First-principles data

ordered Cs0.5K0.5Br (P-3m1) by vdW-DF2 (remark: doubtful: it includes the strain energy of another functional's geometry) -> heat of formation -2.16 eV per atom
BeGa2O4 (P2_1/m) by MACE-MPA-0 (machine-learned potential) -> heat of formation -2.24 eV per atom
LiMoC2 (R-3m) by PET-OMat-S (machine-learned potential) -> heat of formation 0.54 eV per atom
TaNbN2 (Pm) by PBE -> heat of formation -1.19 eV per atom
CoNiSi2 (Pmc2_1) by PBE (remark: doubtful: it includes the strain energy of another functional's geometry) -> heat of formation -0.50 eV per atom
NdRh2Si2 (I4/mmm) by MACE-MPA-0 (machine-learned potential) -> heat of formation -1.10 eV per atom
In2SeS (P-6m2) by LDA -> heat of formation -0.56 eV per atom
ordered PtGe0.5Si0.5 (Pmn2_1) by PBEsol -> heat of formation -0.62 eV per atom
Pt2PBr (R3m), nanosheet, 1 layer by PET-OMAD-S (machine-learned potential) (remark: doubtful: it includes the strain energy of another functional's geometry) -> heat of formation -0.20 eV per atom
Cd3Ga2SnO8 (Cm) by PBE (remark: doubtful: it includes the strain energy of another functional's geometry) -> heat of formation -1.38 eV per atom
CuAl2O4 (Fd-3m) by PBE -> heat of formation -2.27 eV per atom [experiment: formation enthalpy -1823 kJ/mol (298 K)]
HfVS4 (Pc) by PBEsol -> heat of formation -1.07 eV per atom